Calculated properties

- PS (space group Pbcn, no. 60): r²SCAN+D4 exfoliation energy 18.3 meV Å⁻², exfoliation energy excluding the vdW contribution 5.66 meV Å⁻²
- sodium perrhenate (NaReO₄) (space group I4₁/a, no. 88): TASK calculated energy band gap 4.41 eV